Computed values

* ordered Sn0.5Ge0.5S (010) surface (Cm), 3.9 Å film: WC electron affinity 3.65 eV
* rutile GeO2 (100) surface, 13.3 Å film: DFT (PBEsol) ⟨dNN⟩ 1.864 Å, slab thickness between the outermost nuclei 13.03 Å, min. internuclear distance 1.823 Å